First-principles data

crystal; system; theory; Ga-N distance (bond to the leaving group) [Å]; Ga-Cl distance (new bond) [Å]; angle between the new bond and the bond to the leaving group [degrees]
the intermediate in the aqueous cleavage of the Ga-N bond of GaF2(H2O)-NHGa(OH)2(H2O) (a cluster model of GaN) by HCl; "3 further explicit waters, etchant at 1 mol/L, its parts already together, a path on which the metal first binds the new group; at this point: with the bond whole and a new group other than water on the metal"; B3LYP-D4/C-PCM; 1.973; 2.232; 117